formula; system; functional; remark; result
hydroxylated α-Al2O3(0001), with 15.3 bridging OH per nm²; "surface O atom (bonded to H and 2 Al, and to Hf of the adsorbate; donating 2 H bonds to O; level with the adsorbate-free surface's top heavy atom; O-Al 1.88 to 2.03 Å, O-adsorbate Hf 2.20 Å) beside the adsorbed product of the step O-HfCl3* + H2O → O-HfCl2(OH)* + HCl (earlier: HfCl4 binds at O-H and loses Cl as HCl), coverage 0.73 per nm²"; r²SCAN ΔSCF on r²SCAN+rVV10 geometries; "its lab check passed, but had no case like this; the product may have lower forms"; "O 1s BE (vs. E_vac of the adsorbate-free surface, one-point calibration to experiment) 536.28 eV; O 1s binding energy shift relative to the substrate peak 2.04 eV; initial-state contribution to the substrate-referenced oxygen 1s binding-energy shift 1.60 eV; final-state component of the O 1s CLS (referenced to the substrate line) 0.44 eV"
a-HfO₂ with OH coverage of 6.7 nm⁻²; "surface O atom (bonded to 3 Hf; 3.9 Å below the adsorbate-free surface's top heavy atom) beside reacted HCl (split into Cl (on Hf) and H (on O)), coverage 0.84 per nm²"; PBEsol ΔSCF on r²SCAN+rVV10 geometries; "its lab check passed, but had no case like this; one small patch, and a learned potential made the glass; other products may be lower"; "O 1s BE (vs. E_vac of the adsorbate-free surface, one-point calibration to experiment) 534.40 eV; O 1s binding energy shift relative to the substrate peak -0.11 eV"
low-cristobalite SiO₂ (101) facet terminated by single silanols at 4.9/nm²; "surface O atom (bonded to Si, and to Ga of the adsorbate; 0.4 Å below the adsorbate-free surface's top heavy atom) beside the adsorbed product of the step Ga-O-H* + HfCl4 → Ga-O-HfCl3* + HCl (earlier: GaMe3 binds at O-H and loses Me as CH4, then H2O replaces the grafted group's Me with OH, releasing CH4 (twice)), coverage 0.61 per nm²"; HSE06 ΔSCF on r²SCAN+rVV10 geometries; "its lab check passed, but had no case like this; the product may have lower forms"; "O 1s BE (vs. E_vac of the adsorbate-free surface, one-point calibration to experiment) 536.89 eV; O 1s binding energy shift relative to the substrate peak -1.06 eV"